Computed values

compound; space group; theory; remark; result
Na2TlPSe4; I-42m; GGA-PBEsol; doubtful; hole mass (harmonic mean over directions) 1.025 m_e
CuPdSb2; P-3m1, No. 164; SevenNet-l3i5 (machine-learned potential); -; "shear modulus (Hill average) 25.89 GPa; Young's modulus (Hill average) 70.99 GPa; elastic constant C11 120.4 GPa; elastic constant C12 83.24 GPa; elastic constant C13 69.70 GPa; elastic constant C33 139.0 GPa"